Computed values

Ta5C2N3 [R-3m], at a pressure of 8 GPa / PET-OMat-S (machine-learned potential) / atomic volume 10.8 Å³/atom
cubic Y2O3 [Ia-3], at 12 GPa / HSE06@PBE / theoretical minimum direct energy gap 6.144 eV; vs experimental value: Y2O3 (Ia-3) at ambient pressure: band gap = 5.7 eV
SnSi4C3Ge2 [R3m], at a pressure of 6 GPa / GFN1-xTB (tight binding) / atomic volume 15.1 Å³/atom
B2 NaCl / PW91 / electron effective mass m* 0.36 m_0
Al5P2As3 [R3m] / GFN1-xTB (tight binding) (remark: without LO-TO splitting) / highest Γ-point phonon frequency 423 cm^-1
Na3Cl2Br [I4/mmm], ε_biax = +3% in the (110) plane, all other strains zero / PBE / theoretical minimum direct energy gap 4.377 eV
MnSbTe3 [C2/m] / r2SCAN+rVV10 / maximum atom-resolved spin moment 3.460 Bohr magnetons
BaSb2O6 [P-31m], +2.4% biaxial strain in the (0001) plane, other dimensions held / r2SCAN / strain energy 17.25 meV/atom / mean in-plane stress (negative in compression) 6.925 GPa
ScZnTl [P63/mmc] / PBEsol / D(E) averaged from about 0.2 eV below to about 0.2 eV above EF 0.718 states/eV per atom
HfZrO3Te, 2D slab, uniaxial strain of +2% parallel to the shortest primitive vector, no Poisson relaxation / HSE06@PBE / theoretical band gap 1.15 eV
InGaSe2, 2D slab, uniaxially strained by +2% along a shortest lattice vector / HSE06@PBE (remark: doubtful) / electron affinity χ 4.17 eV
LaNi2P2 [I4/mmm] / LDA (remark: doubtful: it includes the strain energy of another functional's geometry) / E_f -1.07 eV atom⁻¹
CoCu [R-3m] / LDA / total magnetic moment per atom 0.77 μ_B/atom
Sb2SeTe2, 2D slab, uniaxial strain of +3% parallel to the shortest primitive vector, no Poisson relaxation / PET-OMat-S (machine-learned potential) / strain energy 4.321 meV/atom / uniaxial membrane stress (negative in compression) 1.414 N/m
B6N5P [P-6m2] / r2SCAN+rVV10 / theoretical band gap 0.47 eV
Ni2CuSn [Amm2] / LDA / D(E) averaged from about 0.2 eV below to about 0.2 eV above EF 0.625 states/eV per atom